According to DFT (r2SCAN), an O atom (bonded to 3 In and 1 Ga; 2.68 Å from the defect) at an O vacancy holding one H (charge -1; as H on metal; the missing O was bonded to 1 In and 3 Ga; nearest metals Ga at 2.0 Å, Ga at 2.2 Å, Ga at 2.5 Å, In at 2.5 Å and In at 2.9 Å) in InGaZnO4 with an amorphous structure (remark: not checked against measurements; a learned potential made the glass; metals trap two of the electrons, and in HSE06 such forms are almost never as stable as charge +1; without the cell's charged background, about 0.2 eV higher per unit of positive charge; with the core hole its sign may differ) has an initial-state O 1s binding-energy shift (relative to its element's mean in the defect-free film) of -0.14 eV and an initial-state O 1s binding-energy shift (relative to the same atom without the defect) of -0.23 eV.